Simulation summary

When Ti₂HfSe₆ [P3̄1m] is calculated with r2SCAN+rVV10, the ratio of absorption cross-section to particle volume for a small sphere suspended in water at wavelengths of 400 to 700 nm is 15 μm²/μm³ and the ratio of absorption cross-section to particle volume for a small sphere suspended in water at wavelengths of 700 to 1350 nm is 3.7 μm²/μm³.